Simulation summary

Ti2Ga2SnGe (space group P4mm), +0.5% uniaxial strain along [110] by DFT-PBEsol → atomic volume 18 A^3/atom
Ta2TiZrSi4 (space group #25) by DFT-r2SCAN → atomic volume 16 A^3/atom
PtSn2S3Se3 (space group #8), (001)-plane biaxial strain: +1.6% by r2SCAN+rVV10 → atomic volume 23 A^3/atom
SnGeSb2Te5 (space group #160) by r2SCAN+rVV10 → atomic volume 32 A^3/atom